Simulation summary

r2SCAN+rVV10 gives a surface O atom (bonded to 2 Hf, and to Zr of the adsorbate; 0.2 Å below the adsorbate-free surface's top heavy atom) beside intact adsorbed ZrCl4 on fluorine-terminated m-HfO2(001) with a bridging F density of 7.6 nm⁻² (areal coverage of 0.95 per square nanometer) (remark: one of several forms of this termination; the surface is metastable, as it has a lower form) a bond length O-Hf of 2.05 Å and a bond length O-Zr (to the adsorbate) of 2.08 Å.